ScInSe2O6F2 [Pm] / HSE06 / calculated lowest direct bandgap 5.250 eV
NbSe2H [R3m], on the lattice of NbS2H / r2SCAN+rVV10 / calculated lowest direct bandgap 2.029 eV
Cs2NaIrCl6 [P-3m1] / evGW0@r2SCAN / calculated lowest direct bandgap 5.269 eV
Pb5SnS2Te4 [Cm] / HISS+SOC / calculated lowest direct bandgap 0.569 eV